Relaxed structures from a DFT study of the aqueous equilibrium [TeO(C2H4NO2)(OH)4]⁻ ⇌ [TeO2(C2H4NO2)(OH)3]²⁻ + H⁺; ligand, in any protonation state: glycinate

They can include metastable forms and fragments. Learned potentials proposed many of the starting structures.

A dissolved species (2 C, 7 H, 1 N, 7 O and 1 Te atoms, charge -2, singlet), relaxed in B3LYP-D4 in a continuum of water:
18
pbc="F F F"
Te 0.673 1.34 0.778
N 0.636 -0.518 -0.676
C -0.148 -1.712 -0.332
C -1.658 -1.529 -0.516
O -2.381 -2.481 -0.134
O -2.073 -0.465 -1.063
H 0.375 -0.173 -1.605
H 1.631 -0.755 -0.715
H 0.16 -2.555 -0.975
H 0.063 -1.998 0.707
O 1.85 2.018 -0.73
O -0.9 1.847 -0.349
O -0.693 0.329 1.88
O 0.6 2.944 1.725
O 2.127 0.447 1.552
H -1.356 1.016 -0.661
H 1.295 2.521 -1.35
H -0.203 -0.275 2.464

A dissolved species (2 C, 5 H, 1 N, 6 O and 1 Te atoms, charge -2, singlet), relaxed in B3LYP-D4 in a continuum of water:
15
pbc="F F F"
Te -0.163 0.527 -1.754
N -0.316 0.354 0.564
C 0.282 -0.832 1.189
C 0.169 -0.872 2.724
O 0.658 -1.894 3.277
O -0.387 0.092 3.311
H -1.314 0.415 0.785
H 0.111 1.21 0.934
H -0.199 -1.73 0.776
H 1.347 -0.875 0.917
O 1.676 0.515 -1.533
O -0.1 0.614 -3.772
O -1.058 2.136 -1.543
O -1.12 -1.055 -1.836
H 0.415 1.395 -4.038

A dissolved species (2 C, 7 H, 1 N, 7 O and 1 Te atoms, charge -2, singlet), relaxed in B3LYP-D4 in a continuum of water:
18
pbc="F F F"
Te 1.411 0.384 0.667
N -0.351 -0.856 -0.28
C -1.739 -0.414 -0.095
C -2.099 0.847 -0.888
O -3.233 1.334 -0.663
O -1.265 1.29 -1.731
H -0.13 -0.947 -1.276
H -0.219 -1.782 0.136
H -2.426 -1.212 -0.424
H -1.922 -0.238 0.972
O 2.356 -1.108 -0.338
O 1.352 1.373 -1.077
O 1.347 -1.101 2.049
O 0.109 1.407 1.54
O 3.007 1.171 1.226
H 0.407 1.371 -1.389
H 2.604 -0.744 -1.205
H 0.791 -0.775 2.777

A dissolved species (2 C, 7 H, 1 N, 7 O and 1 Te atoms, charge -2, singlet), relaxed in B3LYP-D4 in a continuum of water:
18
pbc="F F F"
Te -1.473 0.496 0.249
N 0.757 -0.166 0.559
C 1.689 -0.13 -0.574
C 1.423 -1.203 -1.635
O 2.112 -1.126 -2.681
O 0.571 -2.105 -1.384
H 1.078 0.467 1.297
H 0.72 -1.104 0.97
H 1.649 0.862 -1.042
H 2.719 -0.283 -0.207
O -0.778 2.215 1.099
O -1.416 -0.154 2.174
O -0.997 1.029 -1.481
O -1.744 -1.437 -0.173
O -3.29 0.911 0.325
H -0.649 2.857 0.38
H -1.452 0.627 2.752
H -0.918 -1.755 -0.628

A dissolved species with 12 outer waters (2 C, 31 H, 1 N, 19 O and 1 Te atoms, charge -2, singlet), relaxed in B3LYP-D4 in a continuum of water:
54
pbc="F F F"
Te 0.498 0.641 -0.642
N 0.706 -1.345 -1.822
C 0.223 -2.599 -1.227
C -1.296 -2.673 -1.109
O -1.754 -3.588 -0.37
O -1.992 -1.867 -1.783
H 0.293 -1.185 -2.752
H 1.719 -1.403 -1.961
H 0.538 -3.445 -1.861
H 0.683 -2.738 -0.242
O 1.204 1.386 -2.385
O -1.254 0.742 -1.571
O -0.434 -0.398 0.757
O 0.197 2.332 0.131
O 2.229 0.241 0.002
H -1.597 -0.178 -1.707
H 2.187 1.421 -2.335
H 0.199 -0.994 1.253
O -2.035 2.701 1.546
H -1.201 2.491 1.037
H -1.757 2.74 2.473
O -4.344 -3.917 0.4
H -4.373 -3.63 1.326
H -3.4 -3.787 0.124
O 2.833 1.045 2.487
H 2.467 1.959 2.477
H 2.592 0.704 1.58
O -0.611 -4.286 2.003
H -0.978 -4.084 1.105
H -0.128 -5.119 1.895
O -0.092 4.511 -1.362
H 0.706 5.039 -1.215
H 0.064 3.662 -0.857
O 1.578 3.494 2.072
H 2.163 4.142 1.654
H 1.097 3.052 1.314
O -4.742 -1.806 -1.461
H -3.768 -1.799 -1.615
H -4.836 -2.506 -0.782
O 1.102 -2.118 2.134
H 1.24 -1.72 3.023
H 0.519 -2.905 2.238
O -2.258 5.21 0.293
H -1.506 5.076 -0.326
H -2.265 4.374 0.811
O 0.204 0.034 -4.553
H 0.604 0.6 -3.85
H 0.949 -0.224 -5.116
O 1.653 -0.536 4.331
H 2.352 -0.843 4.928
H 2.108 0.082 3.695
O 3.972 1.177 -1.755
H 3.417 0.817 -1.003
H 4.324 2.019 -1.43
